Calculated properties

We ran DFT (r2SCAN) on a (112)-oriented surface of Bi2Ba5O2 (P4/mmm, No. 123) and found that its ionization potential is 3.00 eV. When Hf4BN2 (Cmcm, No. 63) is calculated with r²SCAN+rVV10, the magnetic moment is 0.00 μ_B/atom. When GdNaO2 (R-3m, No. 166) is calculated with DFT (r2SCAN), the ΔE_f is -2.95 eV per atom. When a (201)-oriented surface of Ca8Mg8SbO32As7F8 (C2, No. 5) is calculated with DFT (r2SCAN) (remark: may be polar), the specific surface energy is 0.81 J m⁻². We ran DFT (r2SCAN) on Pt3Sc2Sr (P4/mmm, No. 123) and found that its modulus of rigidity (G) is 37 GPa and its Young's modulus of elasticity is 99 GPa. When the (10-110) surface of Ti4WC4N (R-3m) is calculated with BEEF-vdW, on RPBE's structures, the ΔE_ads of H* (DFT, BEEF-vdW) is -0.06 eV. We ran DFT (r2SCAN) on Sc (Fm-3m) and found that its calculated band gap E_g is 0.00 eV. When Sc (P63/mmc) is measured, the band gap is 0 eV (a metal, no gap). We ran r²SCAN, against HSE06's band edges on interstitial H in Mg2AsN3 (Cmc21) and found that its donor ionisation energy (E_C − E_D) is 0.94 eV, its min(E_T − E_V, E_C − E_T) for the deepest defect level is 0.94 eV, its acceptor ionization energy ΔE_A from the valence band edge is 3.17 eV and its defect formation energy of interstitial hydrogen in the +1 charge state for E_F at the top of the valence band is -0.82 eV. We ran r²SCAN+rVV10 on AsSe2 (C2, No. 5) and found that its crystallographic density D_x is 4.86 g/cc, its formation energy ΔE_cp relative to the most competing phases is 15 meV per atom and its E_coh is 2.91 eV per atom. When a (100)-oriented surface of L10 GaTi (P4/mmm, No. 123) is calculated with DFT (r2SCAN), the specific surface energy is 1.91 J m⁻². We ran r²SCAN+D4 on Zr2PSe2 (P6_3mc, No. 186) and found that its crystallographic density D_x is 5.40 g/cc, its formation energy ΔE_cp relative to the most competing phases is 10 meV per atom and its total density of states (TDOS) at E_F is 0.31 per eV per atom. When Ag3Al5 (Cm) is calculated with r²SCAN+rVV10, the crystallographic density D_x is 5.88 g/cc, the formation energy ΔE_cp relative to the most competing phases is 12 meV per atom, the E_coh is 3.55 eV per atom and the total density of states (TDOS) at E_F is 0.22 per eV per atom. We ran DFT (r2SCAN) on MoNbN2 (Pmmn, No. 59) and found that its crystallographic density D_x is 8.71 g/cc, its formation energy ΔE_cp relative to the most competing phases is 156 meV per atom, its E_coh is 6.20 eV per atom and its total density of states (TDOS) at E_F is 0.43 per eV per atom. We ran r²SCAN+rVV10 on CuGe2P3 (Cc, No. 9) and found that its magnetic moment is 0.00 μ_B/atom. When TiPb9O11 (P4, No. 75) is calculated with evGW0, the calculated band gap E_g is 2.82 eV. We ran DFT (r2SCAN) on Pd5MnGe (P4/mmm, No. 123) and found that its volume per atom is 15.5 A^3/atom. We ran DFT (r2SCAN) on a (311)-oriented surface of Cu5Mg (F-43m, No. 216) and found that its specific surface energy is 1.44 J m⁻². We ran r²SCAN+rVV10 on ordered Hg0.2Cd0.8Se (P3m1, No. 156) and found that its ΔE_f is -0.62 eV per atom. We ran r²SCAN+rVV10 on a neutral V(Bi) center in Bi2Au2Ca3 (Cmmm, No. 65) and found that its change in net spin moment caused by a single vacancy is 0.00 Bohr magnetons. When Rh8Bi8O27 (R3m, No. 160) is calculated with DFT (r2SCAN), the volume per atom is 12.4 A^3/atom. We ran DFT (r2SCAN) on hexagonal ZrO and found that its crystallographic density D_x is 6.92 g/cc, its formation energy ΔE_cp relative to the most competing phases is -42 meV per atom, its E_coh is 7.17 eV per atom and its total density of states (TDOS) at E_F is 0.02 per eV per atom. When a (103)-oriented surface of Sn3AuBa (I4mm, No. 107) is calculated with DFT (LDA), the specific surface energy is 0.71 J m⁻². We ran BEEF-vdW, on RPBE's structures on a (11-20)-oriented surface of RhMn2Ti3 (P-3m1, No. 164) (slab: large) and found that its ΔE_ads of O* (DFT, BEEF-vdW) is -2.70 eV. When a neutral V(Ga) center in Ga3AgY3 (C2/m, No. 12) is calculated with DFT (r2SCAN), the change in net spin moment caused by a single vacancy is 3.93 Bohr magnetons. When a (107)-oriented surface of Sr3BaSb2O (I4mm, No. 107) is calculated with r²SCAN+rVV10 (remark: may be polar), the specific surface energy is 0.83 J m⁻². We ran r²SCAN+rVV10, against HSE06's band edges on a Cl(i) center in Cd3Se2S (Cc, No. 9) and found that its donor ionisation energy (E_C − E_D) is 0.55 eV, its acceptor ionization energy ΔE_A from the valence band edge is 1.14 eV and its min(E_T − E_V, E_C − E_T) for the deepest defect level is 0.55 eV. We ran r²SCAN+D4 on BiSb3Te6 (R3m, No. 160) and found that its crystallographic density D_x is 6.60 g/cc and its formation energy ΔE_cp relative to the most competing phases is 2 meV per atom. We ran the study of a defect (r²SCAN+rVV10, against HSE06's band edges) on Al on Sn's site in MgZnSn2As4 (I-4) and found that its E_form (mid-gap Fermi level, growth conditions favoring the defect) is 0.46 eV. When a (120)-oriented surface of BeMo2B (Amm2, No. 38) is calculated with DFT (r2SCAN), the specific surface energy is 3.63 J m⁻². When Na2HPO3·5H2O (Pmn2_1, No. 31) is calculated with r²SCAN+rVV10, the hole polaron level above the VBM is 4.00 eV and the self-trapping energy for holes is 1.354 eV. We ran hybrid DFT (HSE06) on Ti3Lu4O12 (P-1, No. 2) and found that its calculated E_g (direct) is 4.42 eV and its calculated E_g^SOC is 4.34 eV. We ran r²SCAN+rVV10 on AlZn2CuSe4 (I-4, No. 82) and found that its crystallographic density D_x is 5.10 g/cc, its formation energy ΔE_cp relative to the most competing phases is 2 meV per atom and its E_coh is 3.54 eV per atom.